Calculations on the BeO(10−10)–Au(111) interface with r2SCAN+rVV10 with HSE06 band edges yield a ΦBn of 5.77 eV.
Calculations on PdBi2 deposited on β-Ga2O3(100) with r2SCAN with HSE06 band edges (remark: this method failed its lab check) yield a ΦBn of 0.41 eV and a ΦBp of 3.78 eV.
Calculations on CuGa2 deposited on AlP(001) with r2SCAN with HSE06 band edges (remark: this method failed its lab check) yield a ΦBn of 0.87 eV and a ΦBp of 1.39 eV.
Calculations on Ga on AlGaAs2(110) with r2SCAN with HSE06 band edges (remark: this method failed a lab check: a barrier's change between two contacts on one III–V crystal; this method failed a lab check: a barrier's change between two nitrides or other such compounds on Si or Ge) yield a ΦBn of 1.15 eV and a ΦBp of 0.59 eV.
With r2SCAN with HSE06 band edges, we obtain for TiN deposited on O-terminated diamond(001) (remark: this method failed its lab check) a ΦBn of 3.20 eV and a ΦBp of 2.09 eV.
With r2SCAN with HSE06 band edges, we obtain for Hf2Pd deposited on BP(001) (remark: this method failed its lab check) a ΦBn of 0.76 eV and a ΦBp of 1.19 eV.
With r2SCAN+rVV10 with HSE06 band edges, we obtain for Pd(100) (Fm-3m) deposited on ScNiBi(100) (F-43m) (remark: this method failed a lab check: a barrier's change between two metals on one substrate) a ΦBn of 0.28 eV and a ΦBp of -0.07 eV.
Calculations on the a-Sm0.7Si0.3O1.65/4H-SiC insulator-semiconductor interface with r2SCAN with hybrid band edges (remark: a learned potential made the glass; this method failed a lab check: barrier for electrons; 4f levels left out) yield a conduction band offset (Sm0.7Si0.3O1.65 minus 4H-SiC) of 0.65 eV.
Calculations on the a-Be0.6Sr0.4O/monolayer MoTe2 insulator-semiconductor interface with r2SCAN with hybrid band edges (remark: a learned potential made the glass; this method failed its lab check) yield a conduction band offset (Be0.6Sr0.4O minus MoTe2) of 3.30 eV and a valence band offset (barrier for holes from MoTe2 into Be0.6Sr0.4O) of 1.53 eV.
With r2SCAN+rVV10 with HSE06 band edges, we obtain for NiSb(10-10) (P63/mmc) deposited on YNbO4(010) (C2/c) (remark: this method failed a lab check: a barrier's change between two metals on one substrate) a ΦBn of 1.63 eV and a ΦBp of 3.55 eV.
Calculations on NiSi(111) (Pnma) deposited on KSmS2(10-14) (R-3m) with r2SCAN+rVV10 with HSE06 band edges (remark: this method failed a lab check: a barrier's change between two metals on one substrate; 4f levels left out) yield a ΦBn of 1.24 eV and a ΦBp of 1.85 eV.
Calculations on Nb2Se(100) (C2/m) deposited on SrSb2O6(11-20) (P-31m) with r2SCAN+rVV10 with HSE06 band edges (remark: this method failed a lab check: a barrier's change between two metals on one substrate) yield a ΦBn of 0.58 eV and a ΦBp of 4.28 eV.
Calculations on Cmcm ZrSi2(001) on P-3m1 MgBe2N2(10-11) with r2SCAN+rVV10 with HSE06 band edges (remark: this method failed a lab check: a barrier's change between two metals on one substrate) yield a ΦBn of 4.14 eV and a ΦBp of 1.29 eV.
With r2SCAN+rVV10 with HSE06 band edges, we obtain for In(110) (I4/mmm) deposited on Si3N4(10-10) (P31c) (remark: this method failed a lab check: a barrier's change between two metals on one substrate) a ΦBn of 4.30 eV and a ΦBp of 1.84 eV.
Calculations on monolayer HfSe2 in contact with Pt(100) with r2SCAN+rVV10 with HSE06 band edges (remark: the sheet didn't stay whole; this method failed a lab check: a barrier's change between two contacts, against spectra) yield a ΦBn of 0.788 eV and a ΦBp of 0.348 eV.
Calculations on Pt2Si3(0001) (P63/mmc) deposited on HgF2(111) (Fm-3m) with r2SCAN+rVV10 with HSE06 band edges (remark: this method failed a lab check: a barrier's change between two metals on one substrate) yield a ΦBn of -0.38 eV and a ΦBp of 2.86 eV.